Computed values

rev-vdW-DF2 gives the elementary step MoNCl* → MoN* + Cl* on β-Mo2N(001) (Mo/N termination) (remark: the saddle has no imaginary mode on a rigid slab) a Mo-Cl distance in the transition state (breaking bond) of 3.88 Å, a net Bader charge on the adsorbate in the transition state of -1.10 e and a zero-point correction to the forward barrier of -0.02 eV.
rev-vdW-DF2 gives MoO2Cl2* + Si* → MoO2Cl* + SiCl* over Mo(110) at an Si precoverage of 16.9 per nm² (surface cell area 1.12 nm²) a Mo-Cl distance in the transition state (breaking bond) of 3.08 Å, a Cl-Si distance in the transition state (forming bond) of 2.21 Å, a magnitude of the transition state's imaginary frequency (rigid slab) of 104 cm-1, a net Bader charge on the adsorbate in the transition state of -0.96 e and a zero-point correction to the forward barrier of 0.00 eV.
rev-vdW-DF2 predicts that the elementary step MoOCl2* → MoOCl* + Cl* on Si-terminated MoSi2(10-11) (hexagonal phase) has a Mo-Cl distance in the transition state (breaking bond) of 3.15 Å, a magnitude of the transition state's imaginary frequency (rigid slab) of 61 cm-1, a net Bader charge on the adsorbate in the transition state of -1.49 e and a zero-point correction to the forward barrier of -0.01 eV.
rev-vdW-DF2 gives *MoOCl3 → *MoOCl2 + *Cl on Mo3Si(110) (Si-terminated) a Mo-Cl distance in the transition state (breaking bond) of 3.65 Å, a magnitude of the transition state's imaginary frequency (rigid slab) of 61 cm-1, a net Bader charge on the adsorbate in the transition state of -1.68 e and a zero-point correction to the forward barrier of -0.01 eV.